- Y2LuSc3Pd6 (space group #71): vdW-DF2 volume 21 Å³ per atom
- T′-La2CuO4 (space group #139): DFT (PBEsol) DOS near E_F (about ±0.4 eV) 0.266 states/eV per atom